Computed values

tetragonal SrCrO3 (strontium chromite) (space group P4/mbm) / r2SCAN+U / mh (∥ ab) 1.9 m₀
monoclinic C12H10Cl2N2 (space group P2_1/c) / r2SCAN+rVV10 / effective mass of holes in the b direction 2.4 m₀ / effective mass of holes at 3° to the ab-plane normal 6.3 m₀ / effective hole mass along a direction 3° from the a axis 27 m₀